Computed values

A neutral zinc antisite on the platinum site in Zn4Cu3Pt [Pmma, orthorhombic] (32-atom supercell) was studied in HISS, where its density of states within about 0.4 eV of the Fermi level equals 0.215 states/eV per atom.
Nb substituting for Ta (next to 12 Co, 3 Ta and 1 W) in Ta2WMoCo8 [P3m1] (1 in 6) was studied in PBEsol, where its density of states within about 0.4 eV of the Fermi level equals 1.491 states/eV per atom, its net spin moment of the cell equals 0.000 μB and its largest spin moment on one atom equals 0.000 μB.